DFT results

Within r²SCAN, ordered IrSn$_{0.5}$Ge$_{0.5}$ (space group P$\bar{3}$m1) (superlattice, 2/2 stacking) is found to have a density of states within about 0.4 eV of the Fermi level of 0.376 states/eV per atom.